Simulation summary

* freestanding anatase (I41/amd) TiO2 (001) slab with 6 cation layers, clean film held at -2% biaxial lattice strain: one-shot HSE06 on r²SCAN+rVV10 orbitals and geometries (remark: not checked against measurements; these methods wrongly put other TiO2 phases below rutile) energy relative to the bulk rutile (P42/mnm) phase without strain 211.6 meV per cation, energy of the equally strained crystal that it was cut from relative to the bulk rutile (P42/mnm) phase without strain -76.3 meV per cation